Simulation summary

wurtzite GaN, Mn-for-Ga substitution complexed with a P-for-N substitution, defect charge 0, point group C3v
functional: r2SCAN meta-GGA
phosphorus–manganese bond distance in the defect center: 2.213 angstrom
net spin magnetic moment: 4 μB

a rearranged form of bare β-Si3N4(0001), after adsorbing 18.7 H per nm², 1.50 nm² cell
functional: r²SCAN+rVV10
remark: a rebuilt layer, which a real surface needn't reach; from a provisional projection
back-bond strength as mean ICOHP before modification, Si–N bonds that stay intact at surface Si bonding to 1 added H: -8.69 eV
mean ICOHP of remaining silicon–nitrogen back bonds after the modification at surface Si attached to 1 added H: -7.97 eV

wurtzite AlN (No. 186), S-for-N substitution complexed with the Al vacancy, charge +1, spin 3/2, about Cs symmetry, nucleus: Al with 4 N at 1.88 to 1.90 Å, 1.88 Å from the atom with the most spin
functional: PBEsol on HSE06 geometries
remark: the ground state is unsure; the isotropic part lacks core polarization
²⁷Al isotropic hyperfine coupling constant: -7.78 MHz
²⁷Al dipolar hyperfine coupling b (A$_∥$ = a$_{iso}$ + 2b): 0.30 MHz

Σ3 (112)[1$\bar{1}$0] symmetric tilt grain-boundary diffusion of interstitial N in CsCl-type IrAl
functional: r2SCAN meta-GGA
remark: not checked against measurements
migration barrier in the easiest direction minus the bulk's, plus the segregation energy: -1.04 eV